We ran DFT-PBEsol on Ag₃InMg₄ (space group P4/mmm, tetragonal) and found that its ρ(300 K) is 7 micro-ohm cm.

We ran PET-OMat-S (machine-learned potential) on IrSrZn (space group Imma, orthorhombic) and found that its formation energy per atom is -0.3 eV/atom.

We ran vdW-DF2 on CaHfK₂S₄ (space group P2/m, monoclinic) and found that its volume per atom is 26 Å³ per atom.

When In₃Rh₂Zr₃ (space group P-62m, hexagonal) is calculated with rVV10, the electronic density of states near the Fermi level (within about 0.2 eV) is 0.472 states/eV per atom.

We ran DFT-r2SCAN on Ba₂LaO₆Ru (space group P-1, triclinic) (remark: not the ground state; without LO-TO splitting) and found that its ω_max(Γ) is 740 cm^-1.

We ran DFT-PBEsol on Ga₂Ru (space group Fddd, orthorhombic) (+1.5% (001) biaxial strain) and found that its total energy per atom referenced to zero strain is 5.109 meV atom⁻¹ and its average in-plane normal stress (+ tensile, − compressive) is 4.261 GPa.

When ordered Sn₀.₅Ge₀.₅Se (space group Cm, monoclinic) is calculated with revTPSS (remark: doubtful: it includes the strain energy of another functional's geometry), the excess enthalpy over a mechanical mixture of I4/m GeSe and I4/m SnSe is 6.056 meV atom⁻¹.

We ran PET-OMat-S (machine-learned potential) on AgRbS₂Zn (space group C2/c, monoclinic) and found that its lowest Γ-point phonon frequency excluding acoustic modes (imaginary reported as negative) is 29.72 cm^-1.

When CsErS2 (space group R-3m) is calculated with SevenNet-0+D3(BJ) (machine-learned potential) (remark: without LO-TO splitting), the ω_max(Γ) is 267 cm^-1.

We ran optB88-vdW on AlPdRhZn (space group F-43m, cubic) and found that its formation energy per atom is -0.7 eV/atom.

When AlGa₃In₂P₆ (space group P-4m2, tetragonal) is calculated with LAK (remark: doubtful: it includes the strain energy of another functional's geometry), the formation energy per atom is -0.5 eV/atom.

We ran r2SCAN+SOC on Cu₂PdPt₅ (space group I4/mmm, tetragonal) and found that its volume per atom is 14 Å³ per atom.